Relaxed structures from a DFT study of the gas-phase protolysis RhF6 + CH3SH → Rh(CH3S)F5 + HF

They can include metastable forms and fragments. Learned potentials proposed many of the starting structures.

A free molecule (1 C, 5 F, 3 H, 1 Rh and 1 S atoms, doublet), relaxed in ωB97X-D3(BJ):
11
pbc="F F F"
Rh 0.907 -0.579 0.715
C -1.409 0.831 -1.005
H -0.927 0.29 -1.837
H -2.441 1.115 -1.247
H -0.773 1.702 -0.773
S -1.393 -0.236 0.399
F 2.711 -0.885 0.961
F 0.526 -2.35 1.141
F 0.948 -1.021 -1.067
F 0.602 -0.074 2.443
F 1.249 1.207 0.27

A free molecule (1 C, 5 F, 3 H, 1 Rh and 1 S atoms, quartet), relaxed in ωB97X-D3(BJ):
11
pbc="F F F"
Rh -0.444 -0.642 1.043
C 0.596 0.916 -1.584
H 0.522 1.805 -0.936
H 1.511 0.373 -1.293
H 0.591 1.187 -2.647
S -0.781 -0.131 -1.23
F -2.28 -0.501 1.306
F -0.26 1.168 1.274
F -0.655 -2.367 0.488
F 1.4 -0.772 0.746
F -0.199 -1.038 2.831

An intermediate (1 C, 6 F, 4 H, 1 Rh and 1 S atoms, quartet), relaxed in ωB97X-D3(BJ):
13
pbc="F F F"
Rh 1.038 -0.669 -0.05
F 1.324 -2.161 -1.523
F 1.41 -2.412 0.741
F -0.827 -1.082 -0.207
F 2.831 -0.328 -0.184
F 0.639 0.967 -1.044
F 0.765 0.298 1.474
C -1.742 1.678 0.419
H -0.815 2.242 0.605
H -2.631 2.323 0.473
H -1.801 0.854 1.147
S -1.644 0.974 -1.187
H 1.452 -2.686 -0.665

The reactants' complex (1 C, 6 F, 4 H, 1 Rh and 1 S atoms, quartet), relaxed in ωB97X-D3(BJ):
13
pbc="F F F"
Rh -1.368 0.731 0.741
F -1.084 -0.636 -0.606
F -1.61 2.009 2.026
F 0.095 1.736 -0.017
F -2.475 1.562 -0.42
F -2.734 -0.254 1.464
F -0.126 -0.147 1.755
C 1.794 -1.248 -0.66
H 2.789 -0.783 -0.571
H 1.27 -1.185 0.304
H 1.884 -2.286 -0.999
S 0.864 -0.337 -1.874
H 0.7 0.838 -1.143
